Calculated properties

compound; functional; remark; result
MoSe2/antimonene heterobilayer; r2SCAN+rVV10 with HSE06 band edges; -; CBM of MoSe2 relative to antimonene -0.356 eV
Pnma SnS(100) on I-42d MgSiAs2(100); r2SCAN+rVV10; -; "work of separation 0.59 J/m²; shortest film–substrate distance 2.14 Å; interface dipole potential -1.03 eV"
ML SnS2 in contact with ZrN(100); r2SCAN+rVV10 with HSE06 band edges; "the sheet didn't stay whole; this method failed a lab check: a barrier's change between two contacts, against spectra"; "n-type barrier height 0.151 eV; p-type barrier height 2.312 eV"
P63mc CdSe(10-10) on F-43m CdS(111)A; r2SCAN+rVV10; -; "work of separation 0.62 J/m²; shortest film–substrate distance 2.65 Å; interface dipole potential 0.92 eV"
Imma BaAg2(112) on Fm-3m TiN(100); r2SCAN+rVV10; -; "work of separation 0.93 J/m²; shortest film–substrate distance 2.36 Å; Φ(BaAg2) − Φ(TiN) -0.01 eV"
Pm-3m CsPbBr3(100) on Pnma YF3(010); r2SCAN+rVV10 with HSE06 band edges; -; VBM of CsPbBr3 relative to YF3 5.38 eV
SrZr0.5Sn0.5O3/PbSnO3 interface on LaLuO3(001); a dielectric-dependent hybrid+SOC; this method failed a lab check: barrier for electrons; CBM of PbSnO3 relative to SrZr0.5Sn0.5O3 -2.374 eV
In2O3(01−12) (corundum structure) covered by Mo(110); r2SCAN+rVV10; "the interface didn't stay intact; this method failed a lab check: a work of adhesion's change between two substrates"; "work of separation 2.92 J/m²; work of adhesion (limited to the metal's work of cohesion) 2.92 J/m²; contact angle θ 98 °"